Simulation summary

Calculations on the point defect Li_Cd in orthorhombic CsCdP3O9 in Pnma with r2SCAN with HSE06 band edges (remark: further charges may be stable) yield a no. of unpaired e⁻ (charge 0) of 1 and a no. of unpaired e⁻ (charge -1) of 0.00.
With r2SCAN+rVV10 with HSE06 band edges, we obtain for Ni on Ge's site in Sr2GeSe4 in Ama2 a no. of unpaired e⁻ (charge +2) of 0.00, a no. of unpaired e⁻ (charge +1) of 1, a no. of unpaired e⁻ (charge 0) of 2, a no. of unpaired e⁻ (charge -1) of 3 and a no. of unpaired e⁻ (charge -2) of 2.
Calculations on Sn on In's site in InAl2P3 in Cc with r2SCAN with HSE06 band edges (remark: further charges may be stable) yield a no. of unpaired e⁻ (charge +1) of 0.00 and a no. of unpaired e⁻ (charge 0) of 1.
Calculations on Mg on Ga's site in perovskite YGaO3 in Pnma with r2SCAN with HSE06 band edges yield a no. of unpaired e⁻ (charge +1) of 0.00, a no. of unpaired e⁻ (charge 0) of 1 and a no. of unpaired e⁻ (charge -1) of 0.00.
With r2SCAN with HSE06 band edges, we obtain for Sr on Ti's site in Sr2TiO(PO4)2 in Cc a no. of unpaired e⁻ (charge +3) of 1, a no. of unpaired e⁻ (charge +2) of 0.00, a no. of unpaired e⁻ (charge 0) of 0.00, a no. of unpaired e⁻ (charge -1) of 1 and a no. of unpaired e⁻ (charge -2) of 0.00.
Calculations on the point defect C_P in monoclinic Ba3In2P4 in C2/c (on the 8f position with (x, y, z) = (0.16, 0.09, 0.57)) with r2SCAN+rVV10 with HSE06 band edges yield a no. of unpaired e⁻ (charge +2) of 1, a no. of unpaired e⁻ (charge +1) of 0.00, a no. of unpaired e⁻ (charge 0) of 1 and a no. of unpaired e⁻ (charge -1) of 0.00.
Calculations on the point defect V_Cu in monoclinic CuAsO4 in C2/m with r2SCAN+rVV10 with HSE06 band edges (remark: further charges may be stable) yield a no. of unpaired e⁻ (charge +3) of 0.00, a no. of unpaired e⁻ (charge +2) of 1, a no. of unpaired e⁻ (charge 0) of 1, a no. of unpaired e⁻ (charge -2) of 1 and a no. of unpaired e⁻ (charge -3) of 0.00.
Calculations on the point defect V_O in orthorhombic Au2O(SeO3)2 in Pba2 (at (0, 0, 0.69), Wyckoff 2a) with r2SCAN+rVV10 with HSE06 band edges yield a no. of unpaired e⁻ (charge 0) of 0.00 and a no. of unpaired e⁻ (charge -1) of 1.